rhombohedral FeCo4 in R-3m
functional: r²SCAN
electric field gradient (EFG) Vzz at iron nuclei: -0.88 ×10²¹ V/m²
electric field gradient asymmetry η at the iron nucleus: 0.00

monoclinic La12Co2Ir5 in C2/m
functional: r²SCAN
electric field gradient (EFG) Vzz at cobalt nuclei: -6.61 ×10²¹ V/m²
electric field gradient asymmetry η at the cobalt nucleus: 0.38
modulus of the cobalt nuclear quadrupole coupling e²Qq/h: 67.2 MHz
highest-frequency Co NQR line: 14.2 MHz

orthorhombic ScMgZnAl in Pmmm
functional: r²SCAN
electric field gradient (EFG) Vzz at aluminum nuclei: 1.63 ×10²¹ V/m²
electric field gradient asymmetry η at the aluminum nucleus: 0.73
modulus of the aluminum nuclear quadrupole coupling e²Qq/h: 5.79 MHz
highest-frequency Al NQR line: 1.60 MHz

monoclinic TlTiSnCl6 in C2/c
functional: r²SCAN+U+rVV10
electric field gradient (EFG) Vzz at thallium nuclei: 7.86 ×10²¹ V/m²
electric field gradient asymmetry η at the thallium nucleus: 0.69
electric field gradient (EFG) Vzz at titanium nuclei: 6.00 ×10²¹ V/m²
electric field gradient asymmetry η at the titanium nucleus: 0.03
modulus of the titanium nuclear quadrupole coupling e²Qq/h: 35.8 MHz
highest-frequency Ti NQR line: 7.67 MHz